First-principles data

When rhombohedral LaCoSi2 (space group R-3m) is calculated with DFT (r2SCAN), the electrons per atom (filled shells, Si 3p) is 2.8 and the band centre from the Fermi level (filled shells, Si 3p) is -3.74 eV.

We ran DFT (r2SCAN) on MgIn4Ga (space group Pmmm) and found that its electrons per atom (filled shells, In 5s) is 1.3, its band centre from the Fermi level (filled shells, In 5s) is -5.04 eV, its electrons per atom (filled shells, In 5p) is 2.0, its band centre from the Fermi level (filled shells, In 5p) is -3.30 eV, its electrons per atom (filled shells, Ga 4s) is 1.3 and its band centre from the Fermi level (filled shells, Ga 4s) is -5.22 eV.

When YPu4O10 (space group I4/m) is calculated with r2SCAN+U, the electrons per atom (filled shells, O 2p) is 4.7 and the band centre from the Fermi level (filled shells, O 2p) is -3.02 eV.

We ran DFT (r2SCAN) on orthorhombic MgRhIr2 (space group Imm2) and found that its electrons per atom (filled shells, Rh 4d) is 8.4, its band centre from the Fermi level (filled shells, Rh 4d) is -3.03 eV, its electrons per atom (filled shells, Ir 5d) is 8.0 and its band centre from the Fermi level (filled shells, Ir 5d) is -3.37 eV.

When MnV2Te4 (space group C2/m) is calculated with DFT (r2SCAN), the electrons per atom (filled shells, Te 5p) is 4.6 and the band centre from the Fermi level (filled shells, Te 5p) is -3.21 eV.

When AuRu2O3F6 (space group Cm) is calculated with DFT (r2SCAN), the electrons per atom (filled shells, Au 5d) is 9.1, the band centre from the valence band top (filled shells, Au 5d) is -2.80 eV, the electrons per atom (filled shells, Ru 4d) is 5.5, the band centre from the valence band top (filled shells, Ru 4d) is -4.65 eV, the electrons per atom (filled shells, O 2p) is 4.7 and the band centre from the valence band top (filled shells, O 2p) is -4.12 eV.

We ran r2SCAN+U on triclinic CaFeP2O7 (space group P-1) and found that its electrons per atom (filled shells, Fe 3d) is 6.2, its band centre from the valence band top (filled shells, Fe 3d) is -3.18 eV, its electrons per atom (filled shells, P 3p) is 1.1, its band centre from the valence band top (filled shells, P 3p) is -6.72 eV, its electrons per atom (filled shells, O 2p) is 5.1 and its band centre from the valence band top (filled shells, O 2p) is -4.34 eV.

When tetragonal SrNiIn6 (space group P4/mmm) is calculated with DFT (r2SCAN), the electrons per atom (filled shells, Ni 3d) is 8.9, the band centre from the Fermi level (filled shells, Ni 3d) is -1.71 eV, the electrons per atom (filled shells, In 5s) is 1.1, the band centre from the Fermi level (filled shells, In 5s) is -5.90 eV, the electrons per atom (filled shells, In 5p) is 2.2 and the band centre from the Fermi level (filled shells, In 5p) is -3.18 eV.